DFT results

GaSb–In₀.₇₅Ga₀.₂₅As₀.₇₅Sb₀.₂₅ heterointerface grown on GaSb(001) by HSE06 + SOC → electron barrier from the first layer into the second -0.805 eV, hole barrier from the first layer into the second 0.326 eV, calculated first layer's gap 0.589 eV, calculated second layer's gap 0.110 eV
cubic Nb₃Sn(100) on fcc Cu(110), coincidence cell 4 by r2SCAN+rVV10 → work of separation 3.54 J/m², shortest distance across 2.53 Å, contact potential -0.886 eV
Al₀.₈Si₀.₂O₁.₆ deposited on GaN by r2SCAN with hybrid band edges (remark: a learned potential made the glass; this method failed a lab check: barrier for electrons) → electron barrier 3.17 eV
Pt in Al at 650 K by r2SCAN meta-GGA → free energy of segregation to grain boundaries -0.588 eV, segregation energy at the deepest site -0.788 eV, volume added per dissolved atom -4.76 Å³
Al₃Au/SiO₂ by r2SCAN with HSE06 band edges (remark: a learned potential made the glass; doubtful) → hole barrier 5.07 eV
Al₀.₃₇₅Ga₀.₆₂₅N–AlN heterointerface grown on GaN(0001) by HSE06 + SOC → electron barrier from the first layer into the second 0.941 eV, calculated first layer's gap 3.88 eV, calculated second layer's gap 5.08 eV
trigonal Er₂O₂Se(0001)/tetragonal HgI₂(001) heterojunction by r2SCAN+rVV10 with HSE06 band edges (remark: 4f levels left out) → valence offset (film less substrate) 1.42 eV, conduction offset (film less substrate) 2.62 eV
Zr₃InN₂ (space group P6₃/mmc) by r2SCAN meta-GGA → shear modulus 103 GPa, Young's modulus 257 GPa
B1 LaBi(100) on tetragonal NbTe₄(100) by r2SCAN+rVV10 → work of separation 0.734 J/m², shortest distance across 3.04 Å, contact potential -1.07 eV
cubic ZnS(100)/orthorhombic Y₃TaO₇(010) heterojunction, coincidence cell 2 by r2SCAN+rVV10 with HSE06 band edges → valence offset (film less substrate) 0.692 eV, conduction offset (film less substrate) -0.969 eV
orthorhombic FeAl₃Si₂(001) contact on tetragonal CdZnTe₂(001) [zincblende (100)], coincidence cell 3 by r2SCAN+rVV10 with HSE06 band edges (remark: this method failed a lab check: a barrier's change between two metals on one substrate) → electron barrier 0.178 eV, hole barrier 1.35 eV
Al₀.₃₇₅Ga₀.₆₂₅As₀.₀₆₂₅Sb₀.₉₃₇₅–InAs₀.₆₈₇₅Sb₀.₃₁₂₅ heterointerface grown on InAs₀.₆₈₇₅Sb₀.₃₁₂₅(001) by HSE06 + SOC (remark: a layer has next to no gap) → electron barrier from the first layer into the second -0.953 eV, hole barrier from the first layer into the second 0.190 eV, calculated first layer's gap 0.767 eV